| crystal | space group | theory | result |
|---|---|---|---|
| Li$_2$PbOsCl$_8$ | P$\bar{1}$ | r2SCAN+rVV10 | electron mass (along c) 4.2 m_e; electron mass (at 22° from the normal to the ac plane) 44 m_e |
| C$_8$H$_{11}$NO$_7$ | P$\bar{1}$ | r2SCAN+rVV10 | electron mass (at 4° from [111]) 1.8 m_e; electron mass (at 5° from a) 5.0 m_e; electron mass (at 4° from [01−1]) 20 m_e |
| KCaZnBr$_5$ | C2/c | r2SCAN+rVV10 | electron mass (along b) 0.40 m_e; electron mass (at 3° from [101]) 0.41 m_e; electron mass (at 8° from [10−1]) 0.46 m_e |
| CsRbPdH$_2$ | R3m | r2SCAN+rVV10 | electron mass (in the ab plane) 0.83 m_e; electron mass (along c) 0.82 m_e |